| compound | symmetry | system | method | remark | magnetic moment [μB/atom] |
|---|---|---|---|---|---|
| Cr5Al6 | Immm | - | PBEsol | not the ground state | 1.12 |
| VCoAs | Pnma | (001) surface, 6.8 Å film | PBEsol | - | 0.21 |
| IrScTi | - | (001) slab, ~8 Å thick, indexed on the ordered crystal's axes, outermost Sc replaced by Y | HSEsol | - | 0.20 |
| monoclinic CoC4N2H8O4 | C2/m, No. 12 | - | HSE06+D3 | - | 0.16 |
| Ba2MnO4 | I4/mmm | (100) surface, 9.8 Å film | HSE03 | not the ground state | 0.50 |
| tetragonal ErSiTi | P4/nmm, No. 129 | - | v2-sregTM | - | 1.03 |
| (010) monoclinic Ni7Zn3 surface | C2/m, No. 12 | film thickness 5.4 Å | r²SCAN | - | 0.32 |
| (110) tetragonal Co2Ni2Pt surface | I4/mmm, No. 139 | film thickness 5.5 Å | HSE06 | doubtful: the run may have ended in a false, metastable or unconverged electronic or spin state | 1.26 |
| rhombohedral CsGd4Rb3Se8 | R-3m, No. 166 | - | HISS | - | 1.75 |
| (100) triclinic AgO6V2 surface | P-1, No. 2 | film thickness 6.9 Å | HISS | doubtful | 0.11 |
| HfVSnS6 | Cm | sheet, 1 layer | r²SCAN+D3(BJ) | - | 0.11 |
| triclinic CuNb2O6 (copper niobate) | P-1, No. 2 | (100) surface, film thickness 10.9 Å | PBEsol | not the ground state | 0.11 |